Formula; Theory; Remark; ΔE_diss(0 K) [eV]
loss of NH2⁺ from gaseous TaCl(NH2)⁺ to leave neutral TaCl; ωB97M-V//ωB97X-D3(BJ); "not checked against measurements; a ground state's spin is unsure"; 8.47